First-principles data

* In<sub>0.5</sub>Ga<sub>0.5</sub>As(110) (clean surface), surface In atom (bonded to 3 As, and to Cl of the adsorbate; 0.5 Å below the adsorbate-free surface's top heavy atom) beside intact adsorbed MoO2Cl2, coverage 0.69 × 10¹⁴ cm⁻²: PBEsol ΔSCF on r²SCAN+rVV10 geometries (remark: its lab check passed, but had no case like this; the alloy is an ordered stand-in) indium 3d5/2 core-electron binding energy shift (ΔCEBE) from the same level in the substrate 0.16 eV
* surface-hydroxylated m-HfO<sub>2</sub>(-111) (2.3 OH_t and 2.3 OH_br per nm²), In atom (in C2H6In; bonded to 2 C, and to 2 O of the surface) of the adsorbed product of the step O-H* + InMe3 → O-InMe2* + CH4, coverage 0.76 × 10¹⁴ cm⁻²: PBEsol ΔSCF on r²SCAN+rVV10 geometries (remark: not checked against measurements; the product may have lower forms) In 3d5/2 core-level shift vs. In bonded to 3 C in gas-phase TMIn -0.98 eV
* hydroxylated wurtzite ZnO(0001) (5.6 bridging OH/nm²), In atom (in C6H15InN; bonded to 2 C, and to 2 O of the surface) of the adsorbed product of the step O-H* + InMe2(dmp) → O-InMe(dmp)* + CH4 (dmp = 3-dimethylaminopropyl), coverage 0.92 × 10¹⁴ cm⁻²: r²SCAN ΔSCF on r²SCAN+rVV10 geometries (remark: not checked against measurements; the slab has an unscreened polarization field; the product may have lower forms) core-level In 3d5/2 binding-energy shift (relative to In bonded to 3 C and N in gaseous InMe2(dmp)) -1.79 eV, initial-state part of the In 3d5/2 shift (relative to In bonded to 3 C and N in gaseous InMe2(dmp)) -0.83 eV, final-state (screening) part of the In 3d5/2 shift (relative to In bonded to 3 C and N in gaseous InMe2(dmp)) -0.96 eV